Calculated properties

## (101)-oriented tetragonal RhPdBi₄ surface [P4/mmm], 3.9 Å film
r2SCAN results
mean distance to the nearest neighbour: 2.857 Å
distance between the film's outermost nuclei: 1.858 Å
shortest distance between two atoms: 2.824 Å

## MgBePbGeP4 [I-4]
LDA results
energy of formation: -0.17 eV/atom

## (100)-oriented tetragonal Pt₅NiGeSi₂ surface [I4̄m2], 3.9 Å film
HSE06 results
density of states within about 0.2 eV of the Fermi level: 0.285 states/eV per atom

## orthorhombic HPN₂ [P2₁2₁2₁], neutral N-site vacancy (3-fold site), 32-atom cell, from the pure elements
PBEsol results
defect formation energy: 3.21 eV

## tetragonal ordered InP₀.₇₅As₀.₂₅ [P4̄m2], neutral As-site vacancy, 32-atom cell, from the pure elements
BEEF-vdW results
remark: doubtful: it includes the strain energy of another functional's geometry
defect formation energy: 2.00 eV

## triclinic Ga₃BNAs₃ [P1], neutral H interstitial, 32-atom cell
HSE06 results
density of states within about 0.4 eV of the Fermi level: 0.093 states/eV per atom

## Zr2TiN2 [C2/m], (100) surface, 9.2 Å film
LDA results
work function: 3.17 eV

## monoclinic AuI (gold monoiodide) [C2/m], freestanding sheet, 1 layer
HSE06+D3(BJ) results
calculated smallest direct gap: 2.970 eV
hole mass (harmonic mean over directions): 0.413 m_e